Computed values

Al₉MoNb₂ in No. 69; PET-OMat-S (machine-learned potential) (remark: doubtful: the cell and its end members may not have kept one structure); enthalpy of mixing ΔH_mix from the I4/mmm end members NbAl₃ and MoAl₃: -8.578 meV per atom
Al₉Mo₂Nb in No. 69; r²SCAN (remark: doubtful: the cell and its end members may not have kept one structure); enthalpy of mixing ΔH_mix from the I4/mmm end members NbAl₃ and MoAl₃: -6.497 meV per atom